{"compound": "BeAlAsSe", "space_group": "R3m", "method": "HSE06 with spin-orbit coupling where it matters, at 300 K", "valence-band DOS effective mass md* from HSE06 [m₀]": 0.50}
{"compound": "ZnAl2GeN4", "space_group": "I-4", "system": "temperature: 600, bands: hse06, doping: 21", "method": "r²SCAN's bands fitted to HSE06's (with spin-orbit coupling)", "bandgap of the input band structure (HSE06 with spin-orbit coupling, negative if the bands overlap) [eV]": 4.11}
{"compound": "manganese niobium sulfide (MnNb3S6)", "space_group": "P6_322", "method": "r²SCAN, for the best-conducting or the mean polarisation", "lowest plasmon energy ħω_p (highest-conductivity or averaged polarization) [eV]": 0.71}
{"compound": "Mn-Fe-Pt compound MnFe2Pt", "space_group": "P4/mmm", "method": "r²SCAN", "net magnetic moment μ [μ_B/atom]": 2.56}
{"compound": "chalcopyrite BeSiAs2", "method": "r²SCAN", "atomic volume [Å³/atom]": 19.0}
{"compound": "Lu-Mg-Cu-Sn compound Lu3MgCu4Sn4", "space_group": "P-43m", "method": "r²SCAN", "rigidity modulus [GPa]": 50, "Young's modulus E [GPa]": 126}
{"compound": "calcium manganese oxide (Ca2Mn3O8)", "space_group": "R-3m", "method": "HSE", "remark": "the magnetic order is undecided", "net magnetic moment μ [μ_B/atom]": 0.69}
{"compound": "cobalt manganese oxide (Co3Mn7O11)", "space_group": "P2_1", "system": "temperature: 300", "method": "r²SCAN+U", "four-phonon scattering fraction for heat-carrying modes at room temperature from the Boltzmann transport equation with r2SCAN+U [%]": 6.9, "r2SCAN+U BTE phonon MFP at 50% thermal conductivity accumulation at room temperature [nm]": 25.3}